{"formula": "ZrTaSiN", "sg": "No. 160", "xc": "WC", "formation energy per atom [eV atom⁻¹]": -1.00}
{"formula": "4H-ZnS", "sg": "P63mc", "case": "-0.8% biaxial strain in the (0001) plane", "xc": "HSE03", "theoretical smallest valence-to-conduction band gap at the same k-point [eV]": 3.298, "experiment": "unstrained ZnS (4H, P63mc): band gap 3.85 eV"}
{"formula": "Ge5Sn", "sg": "No. 119", "case": "+1.5% uniaxial strain along [001]", "xc": "CHGNet 0.3.0 (machine-learned potential)", "remark": "doubtful: it relaxed to a cell whose proportions differ from the given one's by over 8%", "volume per atom [Å³/atom]": 25.8}
{"formula": "Al2NP", "sg": "No. 123", "xc": "PBE", "average DOS within approximately ±0.2 eV of the Fermi level [states/eV per atom]": 0.133}
{"formula": "VReSe4", "case": "nanosheet", "xc": "PBEsol", "effective mass of electrons [m_0]": 0.58}
{"formula": "ordered Mg0.4Zn0.6O", "sg": "No. 119", "case": "+1.5% uniaxial strain along [001]", "xc": "LDA", "effective mass of electrons [m_0]": 0.23}
{"formula": "VN", "sg": "P-6m2", "case": "on the lattice of TaN", "xc": "r2SCAN", "remark": "without LO-TO splitting", "highest optical phonon frequency at Γ [cm^-1]": 384}
{"formula": "NaNiTe2", "sg": "No. 15", "xc": "PBEsol", "remark": "without LO-TO splitting", "highest optical phonon frequency at Γ [cm^-1]": 234}
{"formula": "ordered GaSe0.75S0.25", "sg": "No. 156", "xc": "LDA", "remark": "doubtful: it includes the strain energy of another functional's geometry", "formation energy per atom [eV atom⁻¹]": -0.61}
{"formula": "A-type yttrium(III) oxide", "sg": "No. 164", "case": "-2% biaxial strain in the (10-10) plane", "xc": "LDA", "ΔE vs. the undeformed cell [meV per atom]": 5.450, "⟨σ∥⟩ (tension positive) [GPa]": -3.398}
{"formula": "Ni2GeNb", "sg": "No. 59", "xc": "MACE-MPA-0 (machine-learned potential)", "bulk modulus K [GPa]": 184}
{"formula": "wurtzite zinc(II) oxide", "sg": "No. 186", "case": "+2% uniaxial strain along [1-100], other dimensions held", "xc": "SevenNet-l3i5 (machine-learned potential)", "ΔE vs. the undeformed cell [meV per atom]": 2.883, "uniaxial stress (+ tensile, − compressive) [GPa]": 3.697}
{"formula": "Mg8S4Se3Te", "sg": "P3m1", "case": "+0.75% biaxial strain in the (0001) plane", "xc": "HSE06@PBE", "theoretical bandgap energy [eV]": 2.06}
{"formula": "MgNiH2", "sg": "P4/mmm", "case": "+3% biaxial strain in the (001) plane, other dimensions held", "xc": "PBE", "remark": "doubtful", "ΔE vs. the undeformed cell [meV per atom]": 13.20}
{"formula": "LiBC", "sg": "P63/mmc", "xc": "PBEsol", "theoretical smallest valence-to-conduction band gap at the same k-point [eV]": 1.336}
{"formula": "K2Li8TaNbO10", "sg": "No. 1", "case": "+1.6% biaxial strain in the (010) plane", "xc": "LDA", "volume per atom [Å³/atom]": 10.5}
{"formula": "Li2CdZnP2", "sg": "No. 160", "case": "-3% uniaxial strain along [1-100]", "xc": "HSE06@PBE", "theoretical bandgap energy [eV]": 1.57}
{"formula": "CuZr", "sg": "Cm", "case": "+2.4% biaxial strain in the (100) plane", "xc": "PBEsol", "average DOS within approximately ±0.2 eV of the Fermi level [states/eV per atom]": 0.985, "ΔE vs. the undeformed cell [meV per atom]": 5.778, "⟨σ∥⟩ (tension positive) [GPa]": 2.471}
{"formula": "B6N5P", "sg": "No. 146", "case": "-3.6% biaxial strain in the (0001) plane, other dimensions held", "xc": "HSE06@PBE", "theoretical bandgap energy [eV]": 4.31}
{"formula": "NaCl-type hafnium monocarbide", "xc": "SCAN", "volume per atom [Å³/atom]": 12.4}
{"formula": "GaTaSe4", "sg": "No. 10", "case": "-1.5% uniaxial strain along [001]", "xc": "rev-vdW-DF2", "volume per atom [Å³/atom]": 23.7}
{"formula": "Hf2SSe2Te", "sg": "No. 156", "case": "+2.4% biaxial strain in the (0001) plane", "xc": "PBE+D3(BJ)", "theoretical bandgap energy [eV]": 0.00}
{"formula": "Ga6P5As", "sg": "No. 156", "case": "+2% biaxial strain in the (0001) plane", "xc": "PET-OMAD-S (machine-learned potential)", "volume per atom [Å³/atom]": 21.2}
{"formula": "Os2N3F3", "sg": "No. 5", "xc": "r2SCAN+rVV10", "average DOS within approximately ±0.2 eV of the Fermi level [states/eV per atom]": 0.269}